First-principles data

Calculations on AgMg3(CO3)4 (space group No. 5) with r2SCAN and HSE06 (remark: signs depend on the cell's orientation) yield a piezoelectric coefficient d34 of 3.8 pC/N and a piezoelectric coefficient d36 of 0.2 pC/N.

Calculations on langasite (space group No. 143) with DFT (r2SCAN) (remark: signs depend on the cell's orientation) yield a piezoelectric coefficient d11 of -3.4 pC/N, a piezoelectric coefficient d14 of 4.1 pC/N, a piezoelectric coefficient d15 of 9.5 pC/N, a piezoelectric coefficient d22 of 11.0 pC/N, a piezoelectric coefficient d31 of 16.6 pC/N and a piezoelectric coefficient d33 of 7.4 pC/N.